Calculated properties

1. β-Ga2O3 in C2/m, S_O-Mg_Ga, charge +1, on the Ga site with 6 O at 1.94 to 2.07 Å and the O site with 3 Ga at 1.84 to 1.94 Å, atom: S with 1 O at 1.70 Å, 2 Ga at 2.24 to 2.38 Å and 1 Mg at 2.68 Å, part of the defect: PBEsol ΔSCF on r2SCAN geometries (remark: such values missed their lab check, which had only other elements) ΔEB(S 2p) relative to S_O (q = 0) 2.42 eV
2. SiO2(101) (α-cristobalite, 4.9 single silanols/nm²), band of the free O-H stretch of hydrogen-bonded OH2 bonded to Mg (one mode per cell) at the reacting site before the step Mg-O-H* + Hf(NMe2)4 → Mg-O-Hf(NMe2)3* + HNMe2 (earlier: MgCp2 binds at O-H and loses Cp as CpH, then H2O replaces the grafted group's Cp with OH, releasing CpH), 1.6 nm² cell: PBEsol (remark: not checked against measurements; other bonds also changed, which the equation doesn't show) IR intensity per cell with the field normal to the surface 36 km/mol
3. the reaction HCOOH* → HCO* + OH* on Ru(0001) precovered with 0.6 cymene per nm², 1.59 nm² cell, cymene: p-cymene: harmonic transition-state theory on rev-vdW-DF2 (remark: this method missed its lab check on clean surfaces' barriers; any barrier to entering the layer is left out) log10 of the reactive sticking coefficient at 300 °C, neglecting site blocking by the layer -0.3
4. bare hexagonal La2O3(0001), surface O atom (bonded to H and 3 La; donating an H bond to Br; 0.4 Å above the adsorbate-free surface's top heavy atom) beside reacted HBr (split into Br (on La) and H (on O)), coverage 0.83 per nm²: r2SCAN ΔSCF on r2SCAN+rVV10 geometries (remark: its lab check passed, but had no case like this; the substrate's O line converged slowly; other products may be lower; a little less sure, as it converged slowly) ΔBE(O 1s) vs. the substrate peak 2.51 eV, final-state relaxation term in BE(O 1s) − BE(substrate O 1s) 1.26 eV
5. P21/c HfO2 with 6.25% of the cations replaced by Ba and 12.5% by Ta, stress-free, one quasi-random Hf26Ta4Ba2O64 cell: LDA (remark: not checked against measurements) energy relative to the polar orthorhombic Pca2_1 phase -51.7 meV per formula unit
6. reaction 5 TiCl4(g) + 16 SiH2Cl2(g) → Ti5Si3(s) + 13 SiCl4(g) + 16 H2(g): rev-vdW-DF2 (remark: this method missed its lab check, putting depositions too far uphill) ΔE_elec of reaction 1.59 eV, Gibbs free energy change at 200 °C for gaseous reactants and products each at 1 bar -0.85 eV, Gibbs free energy change at 300 °C for gaseous reactants and products each at 1 bar -1.23 eV, Gibbs free energy change at 400 °C for gaseous reactants and products each at 1 bar -1.65 eV
7. monoclinic HfO2, La_Hf-La_Hf, charge -1, spin 1/2, about C1 symmetry, nucleus: O with 3 Hf at 2.06 to 2.13 Å, 2.51 Å from the atom with the most spin: r2SCAN on HSE06 geometries (remark: this charge is never the stable one; the sign means little, as η is near 1) ¹⁷O NQCC -1.39 MHz
8. HfO2/SiO2/strained-Si0.5Ge0.5(001) stack (Si in-plane lattice parameter), model's 18 Hf atoms bonded to six O in the amorphous HfO2 in a stack: PBEsol on HSE06 geometries (remark: atoms' shifts narrowly missed their lab check; one small model of the interface; the alloy is an ordered stand-in; the frozen core made Hf's shifts 21% too large in test molecules) avg. initial-state Hf 4f CLS vs. mean BE in the a-HfO2 interior -0.04 eV, initial-state Hf 4f XPS shift (minimum, referenced to the average peak position inside the amorphous HfO2 film) -0.41 eV, max. initial-state Hf 4f BE shift (vs. mean BE inside the a-HfO2) 0.23 eV